IrRhNi2Al4 (P4/mmm) was studied in MS1, where its DOS near EF (about ±0.4 eV) equals 0.389 states/eV per atom.
Fe substituting for Al (site 1 of 7) in Co3Ni4Al7 (P4mm) (14.3% Fe) was studied in r2SCAN (remark: doubtful: the cells may be in different spin or electronic states, so their differences needn't come from the stated change), where its DOS near EF (about ±0.4 eV) equals 0.518 states/eV per atom and its total magnetic moment per cell equals 5.497 Bohr magnetons.